Calculations on the reaction O-SiHCl2* + N2O → O-SiCl2(OH)* + N2 (oxidant's insertion; following O-H* + SiHCl3 → O-SiHCl2* + HCl; the grafted Si is bonded to one O of the surface) on α-cristobalite SiO2(101) surface with 4.9 single silanol groups/nm² (1.63 nm² surface cell) with transition-state theory on HSE06-D3(BJ)//r2SCAN+rVV10 with a ωB97M-V cluster correction (remark: not checked against measurements) yield a log10 of the rate constant of crossing the barrier in s⁻¹ (from the adsorbed state, 300 °C) of -5.0 and a log10 of the rate constant of crossing the barrier in s⁻¹ (from the adsorbed state, 400 °C) of -2.4.